First-principles data

[r2SCAN meta-GGA] La4Ni8AgHgSb6 (I-42m): energy of formation = -0.67 eV per atom
[vdW-DF-cx] Au8AgSn2 (C2/m) (remark: doubtful: it includes the strain energy of another functional's geometry): energy of formation = -0.03 eV per atom
[r2SCAN meta-GGA] PbCa₂Br₆ (P3̄1m) (remark: doubtful: it includes the strain energy of another functional's geometry): energy of formation = -2.02 eV per atom
[r2SCAN meta-GGA] Ba2SrScTi2O9 (P-3m1): energy of formation = -3.32 eV per atom
[HSE06 hybrid DFT] ordered CsMg₀.₅Zn₀.₅AgS₂ (C222): energy of formation = -1.00 eV per atom
[r2SCAN meta-GGA] GaNbF₃ (Pm3̄m) (remark: doubtful: a missing or small moment may come from starting with too little spin, or none): energy of formation = -1.75 eV per atom
[DFT (PBEsol)] Mo3Ir (Pm-3n): energy of formation = -0.10 eV per atom
[r2SCAN+rVV10] ordered BeGeP₀.₅Sb₀.₅As (Pm), 50% unlike-species pairs, P1 ordering (remark: doubtful: it includes the strain energy of another functional's geometry): energy of formation = -0.12 eV per atom
[r2SCAN meta-GGA] VTaSc₂O₈ (Amm2): energy of formation = -3.23 eV per atom
[DFT (PBEsol)] Cu₂RhTa (Pmmn): energy of formation = -0.20 eV per atom
[r2SCAN+rVV10] PdCo₂Se₄ (P1), P1-type ordering (remark: doubtful: it includes the strain energy of another functional's geometry): energy of formation = -0.29 eV per atom
[PET-OMAD-S (machine-learned potential)] ScSbS₂ (C2/c): energy of formation = -1.20 eV per atom
[MACE-MPA-0 (machine-learned potential)] SnCdBr₆ (P3̄): energy of formation = -0.85 eV per atom
[DFT (PBEsol)] PtNiRuV (Pmmm): energy of formation = -0.32 eV per atom
[HSE06 hybrid DFT] LuBaTe₂Cl (P4/mmm): energy of formation = -1.89 eV per atom
[r2SCAN meta-GGA] BaRa2Sc3Si3H3 (R3): energy of formation = -0.51 eV per atom
[r2SCAN meta-GGA] Cu2TiN2 (P-3m1): energy of formation = -0.47 eV per atom
[PET-OMat-S (machine-learned potential)] CoNi2Li (P4/mmm): energy of formation = 0.03 eV per atom
[BEEF-vdW] Cu₃AsTe₄ (I4̄2m) (remark: doubtful: it includes the strain energy of another functional's geometry): energy of formation = -0.02 eV per atom
[r2SCAN meta-GGA] Ag₁₂Ni₃CuNb₈ (R3̄m): energy of formation = 0.45 eV per atom
[DFT-LDA] Pb₃Ca (Pm3̄m): energy of formation = -0.41 eV per atom
[r2SCAN meta-GGA] ordered Sr₀.₅Ca₀.₅Si₀.₇₅Ge₀.₂₅N (Pm) (remark: doubtful: it includes the strain energy of another functional's geometry): energy of formation = -0.83 eV per atom
[HSE06 hybrid DFT] CdAgCuSiSe₂Te₂ (Aem2): energy of formation = -0.38 eV per atom
[DFT (PBEsol)] TlZr₅ (P6̄2m): energy of formation = -0.05 eV per atom
[SevenNet-0 (machine-learned potential)] Y5CSe4 (I4/m): energy of formation = -1.61 eV per atom
[r2SCAN meta-GGA] Zn2HgSSe2 (Cmc21): energy of formation = -0.65 eV per atom
[r2SCAN+rVV10] ordered Ge₀.₅Sn₀.₅S₀.₅Se₁.₅ (Cm): energy of formation = -0.31 eV per atom
[PET-MAD-S 1.6 (machine-learned potential)] ordered PbSe₀.₅S₁.₅ (Cmmm): energy of formation = -0.41 eV per atom
[r2SCAN+rVV10] Na4Co3IrTe8 (R-3m): energy of formation = -0.28 eV per atom
[r2SCAN meta-GGA] Si₄CGe₃ (P3m1): energy of formation = 0.29 eV per atom
[DFT-LDA] Ca2CoBiO6 (C2/m): energy of formation = -2.22 eV per atom
[PET-OMat-S (machine-learned potential)] RhScH₆ (R3̄m): energy of formation = -0.25 eV per atom